* GaAl7N8 (Cm), interstitial Ru, an ordered alloy: DD-RSH-CAM shortest Ru–N bond length, q = +3 2.01 Å, shortest Ru–N bond length, q = +2 2.14 Å, shortest Ru–N bond length, q = +1 2.15 Å, shortest Ru–N bond length, q = 0 2.03 Å, shortest Ru–N bond length, q = -1 2.01 Å, shortest Ru–N bond length, q = -2 2.07 Å
* ordered In0.125Al0.875N (Cm), substitutional ruthenium on the aluminum site, chemically ordered alloy, 4b site, 4 N neighbors, mean bond length 1.90 Å: r²SCAN (remark: this charge state isn't settled) shortest Ru–N bond length, q = -1 2.10 Å, displacement of Ru from the lattice site in charge state -1 0.18 Å